DFT results

[HSE06] BaCa₃Se₄ (110) surface (space group P4/mmm, No. 123), 6.1 Å film: EA = 1.80 eV
[r2SCAN] Nb₃Au₂ (space group I4/mmm, No. 139), La dopant on a Nb site (next to 5 Au and 9 Nb), 1 in 15: a-axis length = 3.441 angstrom, c-axis lattice parameter = 15.44 angstrom, average nearest-neighbor distance at the 14-coordinate dopant site = 3.160 angstrom, volumetric strain based on volume per atom = 3.357 %